| Formula | Symmetry | Case | Theory | Remark | CBM depth below vacuum [eV] | measured |
|---|---|---|---|---|---|---|
| GeC5Si2 | Cm | (010) surface, 6.0 Å film | DFT (PBE) | - | 4.72 | - |
| GaAlN2 | Cm, no. 8 | (010) surface, 7.9 Å film | PBE+D3 | - | 3.45 | - |
| rhodium trifluoride | R-3c, no. 167 | (11-20) surface, 9.8 Å film | DFT (PBEsol) | - | 6.87 | - |
| InGaSe2 | P3m1, no. 156 | two-dimensional crystal, 4 layers | HSE06@PBE | - | 4.49 | - |
| zinc telluride | - | slab cut parallel to the (10-10) plane, about 11 Å thick, with Se for the outermost Te | HSE06@PBE | - | 3.79 | - |
| cubic lithium iodide | - | (110) surface, 6.4 Å film | r2SCAN meta-GGA | - | 1.96 | LiI (Fm-3m): electron affinity 1.4 eV |
| AlBN2 | - | slab cut parallel to the (11-20) plane, about 7 Å thick (on the ordered crystal's own axes), with Ga for the outermost Al | DFT (PBEsol) | - | 3.22 | - |
| rutile titanium dioxide | P4_2/mnm, no. 136 | (100) surface, 13.9 Å film | HSE06 hybrid DFT | - | 4.89 | TiO2 (rutile, P42/mnm): electron affinity 4 eV (single crystal, vacuum-reduced n-type, derived using Au work function 4.9 eV, Au Schottky barrier height) |
| BeZn3S3Se | R3m, no. 160 | (11-20) surface, 3.8 Å film | DFT (PBEsol) | - | 3.10 | - |
| Ge2Sn | P-3m1, no. 164 | (11-20) surface, 8.6 Å film, hydrogen-capped | DFT-LDA | - | 4.12 | - |
| ZrSSe | P3m1, no. 156 | two-dimensional crystal, 3 layers | DFT-LDA | doubtful | 5.50 | - |
| 3R-MoSe2 | R3m | sheet, 1 layer | HSE06 hybrid DFT | doubtful: the step to a band edge, which was taken from another method's bands, may not hold here | 3.60 | - |
| HgZnF4 | - | (100) film, about 10 Å thick ({110} on the underlying tetragonal axes) | HSE06@PBE | - | 5.80 | - |
| InGaAlAs3 | P3m1, no. 156 | (11-20) surface, 8.3 Å film | revPBE+D3(BJ) | - | 3.79 | - |
| barium zirconium sulfide | P3m1, no. 156 | (11-20) surface, 4.5 Å film | DFT (PBEsol) | - | 2.82 | - |
| Al2CTe | R3m, no. 160 | (11-20) surface, 5.4 Å film | DFT-LDA | - | 4.43 | - |